Computed values

We ran DFT-r2SCAN on amorphous Ni56Si23Mo21 (remark: a learned potential made the glass; this method failed its lab check) and found that its total thermal conductivity (T = 600 K) is 10.3 W/(m K).
When Ca–Ti–La glass (70 at.% Ca, 20 at.% Ti and 10 at.% La) is calculated with DFT-r2SCAN (remark: a learned potential made the glass; the alloy has partly unmixed; some cells are partly ordered; this method failed its lab check), the total thermal conductivity (T = 100 K) is 2.12 W/(m K), the total thermal conductivity (T = 150 K) is 3.05 W/(m K), the total thermal conductivity (T = 200 K) is 3.95 W/(m K), the total thermal conductivity (T = 250 K) is 4.84 W/(m K), the total thermal conductivity (T = 400 K) is 7.48 W/(m K) and the total thermal conductivity (T = 500 K) is 9.21 W/(m K).
When amorphous Mo₀.₅₁Si₀.₄₉ is calculated with DFT-r2SCAN (remark: a learned potential made the glass; this method failed its lab check), the total thermal conductivity (T = 100 K) is 1.66 W/(m K), the total thermal conductivity (T = 150 K) is 2.35 W/(m K), the total thermal conductivity (T = 200 K) is 3.00 W/(m K), the total thermal conductivity (T = 250 K) is 3.62 W/(m K), the total thermal conductivity (T = 400 K) is 5.45 W/(m K) and the total thermal conductivity (T = 500 K) is 6.68 W/(m K).
We ran DFT-r2SCAN on amorphous Zr₀.₇₂Ti₀.₁₈N₀.₁ (remark: a learned potential made the glass; some cells are partly ordered; this method failed its lab check) and found that its total thermal conductivity (T = 100 K) is 1.83 W/(m K), its total thermal conductivity (T = 150 K) is 2.58 W/(m K), its total thermal conductivity (T = 200 K) is 3.30 W/(m K), its total thermal conductivity (T = 250 K) is 4.02 W/(m K), its total thermal conductivity (T = 400 K) is 6.15 W/(m K) and its total thermal conductivity (T = 500 K) is 7.60 W/(m K).
When Cu₀.₆₁Si₀.₃₉ glass is calculated with DFT-r2SCAN (remark: a learned potential made the glass; some cells are partly ordered; this method failed its lab check), the total thermal conductivity (T = 600 K) is 11.2 W/(m K).
We ran DFT-r2SCAN on Zr₀.₆₇Y₀.₃₃ glass (remark: a learned potential made the glass; some cells are partly ordered; this method failed its lab check) and found that its total thermal conductivity (T = 100 K) is 1.75 W/(m K), its total thermal conductivity (T = 150 K) is 2.44 W/(m K), its total thermal conductivity (T = 200 K) is 3.11 W/(m K), its total thermal conductivity (T = 250 K) is 3.78 W/(m K), its total thermal conductivity (T = 400 K) is 5.80 W/(m K) and its total thermal conductivity (T = 500 K) is 7.18 W/(m K).
We ran DFT-r2SCAN on amorphous Zr₀.₅₁Si₀.₂₉N₀.₂ (remark: a learned potential made the glass; this method failed its lab check) and found that its total thermal conductivity (T = 600 K) is 6.44 W/(m K).
We ran DFT-r2SCAN on amorphous Mo60B40 (remark: a learned potential made the glass; this method failed its lab check) and found that its total thermal conductivity (T = 600 K) is 10.7 W/(m K).
When Zr₀.₆₃Ti₀.₂₄Al₀.₁₃ glass is calculated with DFT-r2SCAN (remark: a learned potential made the glass; this method failed its lab check), the total thermal conductivity (T = 100 K) is 1.97 W/(m K), the total thermal conductivity (T = 150 K) is 2.79 W/(m K), the total thermal conductivity (T = 200 K) is 3.59 W/(m K), the total thermal conductivity (T = 250 K) is 4.38 W/(m K), the total thermal conductivity (T = 400 K) is 6.75 W/(m K) and the total thermal conductivity (T = 500 K) is 8.33 W/(m K).
We ran DFT-r2SCAN on Ni₀.₄₁Cu₀.₂₄Al₀.₂₃P₀.₁₂ glass (remark: a learned potential made the glass; this method failed its lab check) and found that its total thermal conductivity (T = 600 K) is 10.6 W/(m K).
We ran DFT-r2SCAN on Ni₀.₆₁Ta₀.₂₉Si₀.₁ glass (remark: a learned potential made the glass; this method failed its lab check) and found that its total thermal conductivity (T = 100 K) is 1.80 W/(m K), its total thermal conductivity (T = 150 K) is 2.56 W/(m K), its total thermal conductivity (T = 200 K) is 3.27 W/(m K), its total thermal conductivity (T = 250 K) is 3.98 W/(m K), its total thermal conductivity (T = 400 K) is 6.08 W/(m K) and its total thermal conductivity (T = 500 K) is 7.49 W/(m K).
We ran DFT-r2SCAN on amorphous Cu56Y21Si15Al8 (remark: a learned potential made the glass; this method failed its lab check) and found that its total thermal conductivity (T = 100 K) is 1.74 W/(m K), its total thermal conductivity (T = 150 K) is 2.46 W/(m K), its total thermal conductivity (T = 200 K) is 3.16 W/(m K), its total thermal conductivity (T = 250 K) is 3.86 W/(m K), its total thermal conductivity (T = 400 K) is 5.96 W/(m K) and its total thermal conductivity (T = 500 K) is 7.37 W/(m K).
When W–Si glass (90 at.% W and 10 at.% Si) is calculated with DFT-r2SCAN (remark: a learned potential made the glass; some cells are partly ordered; this method failed its lab check), the total thermal conductivity (T = 600 K) is 10.3 W/(m K).
When amorphous Ti₀.₅₅Zr₀.₁₄Y₀.₁₂N₀.₁₉ is calculated with DFT-r2SCAN (remark: a learned potential made the glass; some cells are partly ordered; this method failed its lab check), the total thermal conductivity (T = 100 K) is 1.43 W/(m K), the total thermal conductivity (T = 150 K) is 2.03 W/(m K), the total thermal conductivity (T = 200 K) is 2.58 W/(m K), the total thermal conductivity (T = 250 K) is 3.12 W/(m K), the total thermal conductivity (T = 400 K) is 4.76 W/(m K) and the total thermal conductivity (T = 500 K) is 5.88 W/(m K).
We ran DFT-r2SCAN on Ti–Al glass (50 at.% Ti and 50 at.% Al) (remark: a learned potential made the glass; some cells are partly ordered; this method failed its lab check) and found that its total thermal conductivity (T = 100 K) is 1.71 W/(m K), its total thermal conductivity (T = 150 K) is 2.44 W/(m K), its total thermal conductivity (T = 200 K) is 3.09 W/(m K), its total thermal conductivity (T = 250 K) is 3.71 W/(m K), its total thermal conductivity (T = 400 K) is 5.50 W/(m K) and its total thermal conductivity (T = 500 K) is 6.71 W/(m K).
When Zr₀.₆₅Au₀.₁₃Ni₀.₁₂Si₀.₁ glass is calculated with DFT-r2SCAN (remark: a learned potential made the glass; this method failed its lab check), the total thermal conductivity (T = 100 K) is 1.73 W/(m K), the total thermal conductivity (T = 150 K) is 2.45 W/(m K), the total thermal conductivity (T = 200 K) is 3.14 W/(m K), the total thermal conductivity (T = 250 K) is 3.83 W/(m K), the total thermal conductivity (T = 400 K) is 5.94 W/(m K) and the total thermal conductivity (T = 500 K) is 7.37 W/(m K).